We ran TASK on r2SCAN geometries on BAs (F-43m) with S on 3.12% of the As sites (1.1×10²¹ cm⁻³) (periodic array of neutral dopants, at the undoped r2SCAN lattice, no spin-orbit coupling) (remark: not checked against measurements) and found that its EF − EC (rigid-band approximation, undoped host at the same electron concentration) is 0.313 eV and its DOS at the Fermi level in the rigid-band approximation (undoped host, same electron density) is 6.2e+21 per eV per cm³.
We ran dielectric-dependent range-separated hybrid r2SCAN on Al_Ge point defect in unsupported puckered 2D GeSe (remark: such values missed their lab check) and found that its (+/0) defect level above the top of the valence band is 0.93 eV, its (+/0) defect level below the bottom of the conduction band is 1.73 eV, its CTL (+1/0) w.r.t. vacuum is -4.58 eV, its (0/−) defect level above the top of the valence band is 1.59 eV, its (0/−) defect level below the bottom of the conduction band is 1.06 eV and its CTL (0/-1) w.r.t. vacuum is -3.92 eV.
We ran HSE06 on r2SCAN geometries on an O atom (bonded to 2 In and 2 Zn; 3.30 Å from the defect) at interstitial H (charge +1; as a hydroxyl; nearest metals In at 2.5 Å, Zn at 2.5 Å, Zn at 2.5 Å, Ga at 2.8 Å and Zn at 3.1 Å) in amorphous InGaZnO4 (remark: such values missed their lab check; a learned potential made the glass) and found that its C_Q (e²qQ/h) of ¹⁷O is 3.32 MHz.
We ran DD-RSH-CAM on C incorporated on the Zn sublattice (CZn) in zinc-blende ZnS and found that its C–S nearest-neighbour bond length for charge -2 is 1.78 Å and its off-center displacement of C (charge state -2) is 1.67 Å.
When a Ga atom (with a share of the trapped electrons; neighbours O at 1.89, 1.94 and 1.95 Å; nearest metal In at 2.62 Å; 2.57 Å from the defect) at interstitial H (charge -1; as a hydroxyl; nearest metals In at 2.5 Å, Ga at 2.6 Å, Ga at 2.6 Å, In at 3.0 Å and Ga at 3.2 Å) in amorphous In-Ga-O with In:Ga = 1:5 is calculated with HSE06 ΔSCF on r2SCAN geometries (remark: not checked against measurements; a learned potential made the glass; metals trap two of the electrons, and in HSE06 such forms are almost never as stable as charge +1; without the cell's charged background, about 0.2 eV higher per unit of positive charge), the Ga 2p core-level shift (CLS) from the mean Ga binding energy in the pristine film is -0.42 eV.
When interstitial P (P_i) in Al7 N8 Sc1 [Cm] (ordered alloy, elemental reference states for all atomic chemical potentials) is calculated with HSE06 (remark: a lower state may be missing; the guest may have taken a host atom's site; not checked against measurements), the charge-state -3 formation energy (EF at the VB maximum) is 19.08 eV.
We ran r²SCAN on C on S's site next to N on S's site in 2H-MoS2 [P63/mmc] (2H polytype, at the measured lattice, charge -1, C3v symmetry, atom: the defect's N, with 1 C and 3 Mo as neighbours) and found that its largest eigenvalue of the on-site force-constant matrix (all other atoms held fixed) is 19.8 eV/Å², its on-site force constant along the intermediate principal axis (all other atoms fixed) is 19.7 eV/Å² and its lowest eigenvalue of the single-atom Hessian (all other atoms frozen) is 15.5 eV/Å².
We ran r2SCAN+rVV10 on the band of the Ge-Si stretch of Si bonded to three C and Ge (mixed with the skeletal bend at Si bonded to three C and Ge; one mode per cell) at the reacting site after the step Ge-H* + SiMe3(NMe2) → Ge-SiMe3* + HNMe2 on hydrogen-terminated germanium (111) with one hydrogen atom on every surface atom (slab model with a cell area of 1.2 nm²) (remark: the product may have lower forms) and found that its average length of the stretching bonds is 2.411 Å, its Cartesian interatomic force constant along the bond is 7.5 eV/Å² and its share of the assigned vibration in the band is 61 %.
When the Ge–Sr complex (GeZr–SrZr) in m-ZrO2 (charge -1, spin 1/2, about C1 symmetry, nucleus: Ge with 6 O at 1.85 to 2.05 Å, part of the defect, 2.92 Å from the atom with the most spin) is calculated with DD-PBE0 on HSE06 geometries (remark: this charge is never the stable one; the isotropic part lacks core polarization), the isotropic hyperfine coupling A_iso of the ⁷³Ge nucleus is 6.81 MHz and the b(⁷³Ge) (hyperfine tensor with A∥ = a + 2b) is 0.19 MHz.
We ran r2SCAN molecular dynamics on a struck Sb lattice atom in Ga1 Sb1 [F-43m] (4-fold coordinated by Ga, 144 atoms in the cell, 0 K, knock-on direction ≈3° from [100] and 52° from an outward bond vector, Ga atom 4.7 Å ahead and 2.0 Å off that line) (remark: not checked against measurements; the atoms were still rearranging at a trajectory's end; from the kinematics of one head-on collision with a free atom) and found that its minimum incident H ion energy to transfer the threshold displacement energy (any surviving defect) is 384 eV, its minimum incident He ion energy to transfer the threshold displacement energy (any surviving defect) is 101 eV, its minimum incident B ion energy to transfer the threshold displacement energy (any surviving defect) is 41.7 eV, its minimum incident F ion energy to transfer the threshold displacement energy (any surviving defect) is 26.8 eV, its minimum incident Ar ion energy to transfer the threshold displacement energy (any surviving defect) is 16.8 eV and its minimum incident As ion energy to transfer the threshold displacement energy (any surviving defect) is 13.3 eV.
When the Ruddlesden-Popper phase Sr4Hf3O10 ((001) layer, +2% equibiaxial strain, P21/c monodomain, Ruddlesden-Popper aristotype axes a ≤ b, constant-strain conditions at 0 K) is calculated with r2SCAN+rVV10 with PBEsol's Born charges and ε∞ (remark: not checked against measurements; the Ruddlesden-Popper cell can't hold tilts that may lower it), the smallest eigenvalue of the static dielectric tensor is 17.9, the median eigenvalue of the static permittivity tensor εs is 26.9 and the largest principal component of the total (electronic + ionic) static dielectric tensor is 67.5.
We ran RPBE on Ta diffusion along the Σ5 (210)[001] symmetric tilt grain boundary in fcc Ir (remark: the same calculation in r2SCAN missed its lab check) and found that its activation energy for diffusion along [001] (including any defect formation energy) is 2.79 eV, its activation energy for diffusion along [1-20] (including any defect formation energy) is 2.83 eV, its minimum activation energy over directions, referenced to bulk diffusion is -1.32 eV and its ΔQ + E_seg for the direction of lowest activation energy, with ΔQ = Qgb − Q_bulk is -1.48 eV.
When the loss of one H atom from adsorbed CH3CH2I to the Mo(110) surface, leaving CH3CHI* and H*, at a CO precoverage of 10.7 per nm² (periodic surface cell of 1.12 square nanometres) is calculated with RPBE//rev-vdW-DF2, the transition-state energy referenced to the vapour-phase reactant is 3.49 eV.
We ran HSE06 on substitutional N on the O site near the interface of SiO2 on the polar faces of Al0.25Ga0.75N (interface 2, Al0.25Ga0.75N (000-1) (N face)/amorphous SiO2, d = 5.5 Å into the SiO2, site bonded to 2 Si atoms) (remark: one site in one model; not converged with the cell's size; this method missed its lab check) and found that its vertical charge transition level above the Al0.25Ga0.75N VBM (charge +2 → +1) is 3.03 eV, its E(q = +1, geometry of q = +2) − E(q = +1, relaxed geometry) is 1.70 eV, its vertical charge transition level above the Al0.25Ga0.75N VBM (charge +1 → +2) is 0.04 eV, its E(q = +2, geometry of q = +1) − E(q = +2, relaxed geometry) is 1.28 eV and its configuration-coordinate difference ΔQ between the +2 and +1 charge states is 5.4 amu^½ Å.
We ran PBEsol ΔSCF on r2SCAN+rVV10 geometries on a Nb atom (bonded to 5 Cl, and to O of the surface) of intact adsorbed NbCl5 on Si(100)(2×1) with 0.5 ML OH and 0.5 ML H paired on each dimer, with OH confined to one side of the row (0.85 nm⁻² coverage) (remark: not checked against measurements; the surface is metastable, as it has a lower form; less sure, as electrons probably drifted into a level that the hole pulls down; less sure for a transition metal in a compound) and found that its Nb 3d5/2 core-level shift with respect to Nb bound to 5 Cl atoms in gaseous NbCl5 is -3.43 eV.
When Cu incorporated on the Y sublattice (CuY) in YAG (Y3Al5O12) is calculated with HSE06 (remark: this method missed its lab check on levels), the 300 K emission peak width (FWHM) for capture of a VBM hole by the -2 charge state is 0.71 eV.
We ran binary-encounter-Bethe (BEB) theory on G0W0 levels//ωB97X-D3(BJ) on gaseous SiH4 (name: silane) (remark: not checked against measurements) and found that its incident electron energy at maximum ionization cross section is 60 eV.
When interstitial hydrogen in an amorphous Al2O3 stack between TiN(001) electrodes, enriched by 5.2 O per nm² (3.2 Å into the electrode, measured from interface 1, 8.6×10¹³/cm²) is calculated with LAK (remark: one site in one model), the qB(H), the net Bader charge is -0.42 e.
When the reaction O-H* + Si2H6 → O-SiH3* + SiH4 (first ligand exchange) on hydroxylated monoclinic HfO2(-111), with 2.3 terminal OH and 2.3 bridging OH per nm² (1.31 nm² cell) is calculated with HSE06-D3(BJ)//r2SCAN+rVV10 (remark: r2SCAN+rVV10 missed its lab check on barriers), the barrier height ΔE‡ referenced to the adsorbed reactant state is 0.73 eV, the barrier height measured from the separated reactants is -0.14 eV, the reverse energy barrier from the product state before desorption is 1.60 eV and the overall activation energy (maximum energy increase from any state to any later state, including desorption) is 0.73 eV.
We ran r2SCAN+rVV10 on the GaN(10-10)-supported Ti_4 cluster (bare support) (lowest-energy geometry found, no chemical reaction with the support) (remark: this method missed its lab check; the intact adatom is only metastable; rests on an intact structure that is metastable against reacting with the surface; the program warned about an electronic state; the flat form isn't level) and found that its island binding energy per atom with respect to well-separated adatoms (> 0 if bound) is 0.00 eV and its reaction energy for cluster(N) → cluster(N−1) + isolated adatom, all adsorbed is -0.31 eV.
When SiMe3(NHSiMe3) adsorbed on θ-TaN(0001), with a full layer of NH in the places of the next N (coverage 1.12 per nm², intact) is calculated with rev-vdW-DF2 (remark: not checked against measurements; an idealized termination), the binding energy to the surface (negative if bound) is -0.66 eV.
When the gas-phase protolysis InCl2F + HF → InClF2 + HCl is calculated with r2SCAN-D4//ωB97X-D3(BJ), the ΔH_rxn at 298 K is 53.1 kJ/mol.
We ran B3LYP-D4/C-PCM on the third transition state in the aqueous cleavage of the Zr-O bond of Zr(OH)F2-OZr(OH)3 (a cluster model of ZrO2) by F⁻ (3 further explicit waters, etchant at 1 mol/L, a path on which the metal first binds the new group; at this point: Zr-O breaks) and found that its Zr-O bond distance (bond to the leaving group) is 3.290 Å and its absolute value of the imaginary frequency is 66 cm⁻¹.
When the B–Cl complex (BSi–ClC) in 4H-SiC [P63mc] (4H, charge state -1, S = 1/2, hexagonal C and quasi-cubic Si sites, approximately C1 symmetry) is calculated with HSE06, the spin population summed over all B atoms is 0.00 electrons, the spin population summed over all C atoms is 0.30 electrons, the spin population summed over all Cl atoms is 0.02 electrons and the spin population summed over all Si atoms is 0.68 electrons.
We ran r2SCAN on PBEsol geometries on carbon atoms inserted at random interstitial positions in Nb [Im-3m] (defect-to-lattice-site ratio 6.0:100) and found that its N(EF) is 1.1 states/(eV atom).
We ran ωB97M-V/SMD//B3LYP-D4 on the GeH2(OH)-SGeH3 + H2O2 reaction in water (Ge–S bond oxidation, cluster model of GeS2) (stepwise oxidation mechanism, 3 additional explicit waters, etchant concentration 1 mol/L) (remark: this method missed its lab check) and found that its electronic energy of the first intermediate relative to the separated reactants (with the bond whole after the oxidant has split) is -87.2 kJ/mol and its electronic energy ΔE of the second TS (transfer of 2 H) measured from the separated reactants is -85.1 kJ/mol.
When the loss of one Cl atom from adsorbed RuCl4 to the Ru(0001) surface, leaving RuCl3* and Cl*, at a CH3 precoverage of 5.9 per nm² (periodic surface cell of 1.02 square nanometres) is calculated with rev-vdW-DF2 (remark: this method missed its lab check on clean surfaces' barriers; the saddle has no imaginary mode on a rigid slab; the layer rearranges into a higher form than its reference, and a lower one may exist), the activation energy from the adsorbed reactant is 0.27 eV, the transition-state energy referenced to the vapour-phase reactant is -4.02 eV and the ETS(covered) − ETS(clean), both relative to the gas phase is 1.90 eV.
We ran LAK on r2SCAN geometries on an O atom (neighbours Zn at 1.91 Å (which has 4 O), Zn at 1.92 Å (4 O), Zn at 1.95 Å (3 O), Zn at 2.01 Å (4 O); 2.63 Å from the defect) at an O vacancy holding one H (charge +1; as H on metal; the missing O was bonded to 4 Zn; nearest metals Zn at 1.9 Å, Zn at 2.0 Å, Zn at 2.0 Å, Zn at 2.6 Å and In at 3.0 Å) in amorphous In-Zn-O with In:Zn = 1:5 (remark: such values missed their lab check; a learned potential made the glass) and found that its C_Q (e²qQ/h) of ¹⁷O is 1.17 MHz and its electric-field-gradient (EFG) asymmetry η is 0.43.
We ran LAK on r2SCAN geometries on an H atom (neighbours Ga at 1.64 Å (which has 3 O), Ga at 1.73 Å (3 O); nearest O at 2.31 and 2.55 Å) at an O vacancy holding one H (charge 0; as H on metal; the missing O was bonded to 2 Ga and 1 Zn; nearest metals Ga at 1.9 Å, Ga at 2.1 Å, Zn at 2.5 Å, Zn at 2.8 Å and Zn at 2.8 Å) in amorphous Ga-Zn-O with Ga:Zn = 1:5 (remark: a learned potential made the glass; it may ionize in a larger cell; this form is never the stable one in HSE06) and found that its s-orbital spin population in the atom's PAW sphere is 0.001 electrons.
We ran r²SCAN on an extra Ni atom in fluorosilicate glass (SiOF) with 7% F (charge 0, mean over cells) (remark: the glass is a bond-switching model) and found that its Bader charge on the nickel (Ni) atom at the migration transition state is 0.20 e, its total spin magnetic moment at the top of the migration barrier is 0.0 μ_B, its minimum Ni–neighbour separation at the saddle point of the migration path is 1.87 Å and its strain energy of the amorphous host at the migration saddle point is 1.16 eV.
When an O atom (bonded to 1 In, 2 Ga and 1 Zn; 2.82 Å from the defect) at interstitial H (charge -1; as H on metal; nearest metals Ga at 1.6 Å, Ga at 2.1 Å, In at 3.1 Å, Ga at 3.3 Å and Ga at 3.4 Å) in amorphous multicomponent oxide with In, Ga and Zn cations in a mole ratio of 1:4:1 is calculated with r²SCAN (remark: such values missed their lab check; a learned potential made the glass; usually not the lowest form at this charge; includes a lasting rearrangement of the glass; the sign means little, as η is near 1), the C_Q (e²qQ/h) of ¹⁷O is 1.15 MHz and the electric-field-gradient (EFG) asymmetry η is 0.99.
When interstitial Li at the full screw dislocation core in In1 P1 [F-43m] (Burgers vector 1/2⟨110⟩, line along ⟨110⟩, core structure: glide set, reconstructed with a double period, one defect per 16.7 Å of line) is calculated with HSE06 on r2SCAN geometries (remark: the same calculation in r2SCAN missed its lab check in Si), the defect–dislocation binding energy at EF = EV + 0.55 eV, positive for attraction is 0.26 eV and the defect–dislocation binding energy at EF = EV + 1.25 eV, positive for attraction is 0.65 eV.